Crystal & Theory & Remark & Log10 of the forward rate constant in s⁻¹ (200 °C) & Log10 of the forward rate constant in s⁻¹ (300 °C) & Log10 of the forward rate constant in s⁻¹ (400 °C) & Log10 of the backward rate constant in s⁻¹ (300 °C, per site at unit coverages) \\
\hline
reaction MoO* → Mo* + O* on Mo/N-terminated β-Mo2N(001) & harmonic transition-state theory on RPBE//rev-vdW-DF2 & the saddle has no imaginary mode on a rigid slab & 0.4 & 2.7 & 4.2 & 10.2 \\